Calculations on CuRh$_{2}$Fe in P4/mmm, #123 with DFT (r2SCAN) yield a d ln M/d ln V of 0.60 and an incompressibility K of 207 GPa.
With DFT (r2SCAN), we obtain for GaFe$_{2}$La in Pmma, #51 a d ln M/d ln V of 0.67 and an incompressibility K of 74.2 GPa.
Calculations on ZrTi4S8 in R-3m with DFT (r2SCAN) yield a d ln M/d ln V of 6.94 and an incompressibility K of 75.9 GPa.
Calculations on CaCoP in P4/nmm with r2SCAN+rVV10 yield a d ln M/d ln V of 0.48 and an incompressibility K of 29.8 GPa.
With DFT (r2SCAN), we obtain for Y2ZrZn3 in P-3m1 a d ln M/d ln V of 1.29 and an incompressibility K of 75.5 GPa.
With DFT (r2SCAN), we obtain for Ca2Ni4RhSb3 in P-4m2 a d ln M/d ln V of 9.96 and an incompressibility K of 96.8 GPa.
Calculations on CuAg$_{2}$F$_{6}$ in P2$_{1}$/c, #14 with DFT (r2SCAN) yield a d ln M/d ln V of -0.02 and an incompressibility K of 65.0 GPa.
With DFT (r2SCAN), we obtain for Cu$_{2}$LaCaO$_{5}$ in P4/mmm, #123 a d ln M/d ln V of 0.88 and an incompressibility K of 141 GPa.